{"formula": "amorphous In2O3", "case": "O atom (bonded to 4 In; 3.01 Å from the defect) at an O vacancy holding two H (charge +2; as one H on metal and a hydroxyl; the missing O was bonded to 4 In; nearest metals In at 2.1 Å, In at 2.5 Å, In at 2.8 Å, In at 2.9 Å and In at 3.5 Å)", "xc": "HSE06 on r2SCAN geometries", "remark": "such values missed their lab check; a learned potential made the glass", "nuclear quadrupole coupling constant C_Q of ¹⁷O [MHz]": 1.00}
{"formula": "amorphous InGaZnO_x (In/Ga/Zn molar ratio 4/1/1)", "case": "O atom (bonded to 2 In and 1 Ga at 1.86 to 2.10 Å), defect-free, quenched sample 3", "xc": "HSE06 on r2SCAN geometries", "remark": "such values missed their lab check; a learned potential made the glass", "nuclear quadrupole coupling constant C_Q of ¹⁷O [MHz]": 4.80}
{"formula": "amorphous indium zinc oxide with an atomic In:Zn ratio of 1:1", "case": "O atom (bonded to 1 In and 3 Zn; 3.34 Å from the defect) at interstitial H (charge -1; as H on metal; nearest metals Zn at 1.7 Å, Zn at 1.8 Å, In at 2.2 Å, Zn at 3.3 Å and Zn at 3.3 Å)", "xc": "r²SCAN", "remark": "such values missed their lab check; a learned potential made the glass; usually not the lowest form at this charge; includes a lasting rearrangement of the glass", "nuclear quadrupole coupling constant C_Q of ¹⁷O [MHz]": -2.21, "asymmetry parameter η of the electric field gradient tensor": 0.74}
{"formula": "amorphous InGaZnO_x (In/Ga/Zn molar ratio 2/1/1)", "case": "O atom (bonded to 3 In; 2.70 Å from the defect) at interstitial H (charge -1; as a hydroxyl; nearest metals Ga at 2.4 Å, Ga at 2.7 Å, In at 2.7 Å, Ga at 2.8 Å and Ga at 3.1 Å)", "xc": "HSE06 on r2SCAN geometries", "remark": "such values missed their lab check; a learned potential made the glass; the structure isn't a minimum in HSE06; it may ionize in a larger cell; metals trap two of the electrons, and in HSE06 such forms are almost never as stable as charge +1", "nuclear quadrupole coupling constant C_Q of ¹⁷O [MHz]": 3.90}
{"formula": "amorphous InGaZnO_x (In/Ga/Zn molar ratio 2/1/2)", "case": "O atom (bonded to 1 In and 3 Zn; 2.98 Å from the defect) at an O vacancy (charge 0; the missing O was bonded to 1 In, 1 Ga and 2 Zn; nearest metals Zn at 1.5 Å, Ga at 1.7 Å, In at 1.9 Å, Zn at 2.6 Å and Zn at 3.6 Å)", "xc": "LAK on r2SCAN geometries", "remark": "such values missed their lab check; a learned potential made the glass", "nuclear quadrupole coupling constant C_Q of ¹⁷O [MHz]": 1.27}
{"formula": "amorphous InGaZnO_x (In/Ga/Zn molar ratio 3/1/1)", "case": "O atom (bonded to 3 In; 2.71 Å from the defect) at interstitial H (charge -1; as a hydroxyl; nearest metals In at 2.5 Å, Zn at 2.7 Å, In at 2.7 Å, In at 2.8 Å and In at 3.1 Å)", "xc": "HSE06 on r2SCAN geometries", "remark": "such values missed their lab check; a learned potential made the glass; it may ionize in a larger cell; metals trap two of the electrons, and in HSE06 such forms are almost never as stable as charge +1; includes a lasting rearrangement of the glass", "nuclear quadrupole coupling constant C_Q of ¹⁷O [MHz]": 5.42}
{"formula": "amorphous InGaZnO_x (In/Ga/Zn molar ratio 1/3/6)", "case": "O atom (bonded to 1 In, 1 Ga and 2 Zn; 2.71 Å from the defect) at an O vacancy (charge +2; the missing O was bonded to 1 In and 2 Zn; nearest metals In at 2.1 Å, Zn at 2.3 Å, Zn at 3.0 Å, Ga at 3.3 Å and Zn at 3.4 Å)", "xc": "r²SCAN", "remark": "such values missed their lab check; a learned potential made the glass; the sign means little, as η is near 1", "nuclear quadrupole coupling constant C_Q of ¹⁷O [MHz]": -2.20, "asymmetry parameter η of the electric field gradient tensor": 0.94}
{"formula": "glassy InGaZnO₄", "case": "O atom (bonded to 2 Ga and 1 Zn; 2.77 Å from the defect) at an O vacancy (charge 0; the missing O was bonded to 3 In and 1 Ga; nearest metals In at 1.7 Å, In at 2.2 Å, Ga at 2.2 Å, In at 2.3 Å and Ga at 3.5 Å)", "xc": "LAK on r2SCAN geometries", "remark": "such values missed their lab check; a learned potential made the glass; it may ionize in a larger cell", "nuclear quadrupole coupling constant C_Q of ¹⁷O [MHz]": 4.37}
{"formula": "amorphous In-Ga-Zn oxide (In:Ga:Zn = 1:1:2)", "case": "O atom (bonded to 1 Ga and 3 Zn; 2.60 Å from the defect) at interstitial H (charge -1; as H on metal; nearest metals Ga at 1.6 Å, Zn at 1.9 Å, Zn at 2.3 Å, In at 3.0 Å and Zn at 3.2 Å)", "xc": "r²SCAN", "remark": "such values missed their lab check; a learned potential made the glass; usually not the lowest form at this charge; includes a lasting rearrangement of the glass", "nuclear quadrupole coupling constant C_Q of ¹⁷O [MHz]": -1.45, "asymmetry parameter η of the electric field gradient tensor": 0.75}
{"formula": "amorphous indium gallium oxide with an atomic In:Ga ratio of 3:1", "case": "O atom (bonded to 2 In and 1 Ga; to 3 In and 1 Ga without the defect; 2.78 Å from the defect) at interstitial H (charge -1; as H on metal; nearest metals In at 1.8 Å, In at 2.0 Å, Ga at 3.3 Å, Ga at 3.4 Å and Ga at 3.5 Å)", "xc": "LAK on r2SCAN geometries", "remark": "such values missed their lab check; a learned potential made the glass; usually not the lowest form at this charge; includes a lasting rearrangement of the glass", "nuclear quadrupole coupling constant C_Q of ¹⁷O [MHz]": -3.83}
{"formula": "amorphous In-Zn oxide (In:Zn = 1:3)", "case": "O atom (bonded to 1 In and 3 Zn; 3.45 Å from the defect) at an O vacancy (charge 0; the missing O was bonded to 2 In and 2 Zn; nearest metals Zn at 1.5 Å, In at 1.9 Å, In at 2.4 Å, Zn at 2.6 Å and Zn at 3.0 Å)", "xc": "HSE06 on r2SCAN geometries", "remark": "such values missed their lab check; a learned potential made the glass; it may ionize in a larger cell; includes a lasting rearrangement of the glass", "nuclear quadrupole coupling constant C_Q of ¹⁷O [MHz]": 2.22}
{"formula": "amorphous Ga-Zn oxide (Ga:Zn = 1:2)", "case": "O atom (bonded to 3 Zn; to 4 Zn without the defect; 3.17 Å from the defect) at an O vacancy (charge 0; the missing O was bonded to 1 Ga and 3 Zn; nearest metals Zn at 1.5 Å, Ga at 1.7 Å, Zn at 2.0 Å, Zn at 3.1 Å and Zn at 3.2 Å)", "xc": "r²SCAN", "remark": "such values missed their lab check; a learned potential made the glass; the sign means little, as η is near 1", "nuclear quadrupole coupling constant C_Q of ¹⁷O [MHz]": -4.10, "asymmetry parameter η of the electric field gradient tensor": 0.93}